## Na₂TlGaSe₄ in I4̄2m, tetragonal
r2SCAN+rVV10 results
mean Bader charge (Na): 0.87 e
mean Bader charge (Tl): 0.74 e
mean Bader charge (Ga): 1.07 e
mean Bader charge (Se): -0.89 e

## Hf₇N₈ in P1̄, triclinic
r2SCAN results
mean Bader charge (Hf): 2.18 e
mean Bader charge (N): -1.91 e

## UCo₅ in R3̄m, rhombohedral
r2SCAN results
mean Bader charge (U): 1.24 e
mean Bader charge (Co): -0.25 e

## Ti₅RuRh₄ in P4/mmm, tetragonal
r2SCAN results
mean Bader charge (Ti): 1.45 e
mean Bader charge (Ru): -1.45 e
mean Bader charge (Rh): -1.45 e

## Y₃CBi in Cmmm, orthorhombic
r2SCAN results
mean Bader charge (Y): 1.44 e
mean Bader charge (C): -2.40 e
mean Bader charge (Bi): -1.90 e

## CaSc₃Pt₄ in P4/mmm, tetragonal
r2SCAN results
mean Bader charge (Ca): 1.34 e
mean Bader charge (Sc): 1.68 e
mean Bader charge (Pt): -1.59 e

## Hf₂PTe in P6₃/mmc, hexagonal
r2SCAN results
mean Bader charge (Hf): 1.60 e
mean Bader charge (P): -2.02 e
mean Bader charge (Te): -1.18 e

## Ir4Ga8B in I41/acd
r2SCAN results
mean Bader charge (Ir): -1.18 e
mean Bader charge (Ga): 0.57 e
mean Bader charge (B): 0.17 e

## Rb₂TlBiO₄ in I4̄, tetragonal
r2SCAN results
mean Bader charge (Rb): 0.84 e
mean Bader charge (Tl): 1.37 e
mean Bader charge (Bi): 1.80 e
mean Bader charge (O): -1.21 e

## RbMgPO₄ in Pnma, orthorhombic
r2SCAN results
mean Bader charge (Rb): 0.89 e
mean Bader charge (Mg): 1.77 e
mean Bader charge (P): 3.90 e
mean Bader charge (O): -1.64 e

## MgPdO₃ in R3c, rhombohedral
r2SCAN results
mean Bader charge (Mg): 1.76 e
mean Bader charge (Pd): 1.48 e
mean Bader charge (O): -1.08 e

## CaLa₂Au₃ in P4/mmm, tetragonal
r2SCAN results
mean Bader charge (Ca): 1.40 e
mean Bader charge (La): 1.50 e
mean Bader charge (Au): -1.47 e

## LaYbAl₃O₇ in P2₁, monoclinic
r2SCAN results
mean Bader charge (La): 2.19 e
mean Bader charge (Yb): 1.70 e
mean Bader charge (Al): 2.55 e
mean Bader charge (O): -1.65 e

## La7NiRh4 in Cm
r2SCAN results
mean Bader charge (La): 1.19 e
mean Bader charge (Ni): -1.43 e
mean Bader charge (Rh): -1.72 e

## CaMg5Sn6 in C2/m
r2SCAN results
mean Bader charge (Ca): 1.33 e
mean Bader charge (Mg): 1.49 e
mean Bader charge (Sn): -1.46 e

## YSc2GaC in P4/mmm
r2SCAN results
mean Bader charge (Y): 1.63 e
mean Bader charge (Sc): 1.54 e
mean Bader charge (Ga): -2.31 e
mean Bader charge (C): -2.39 e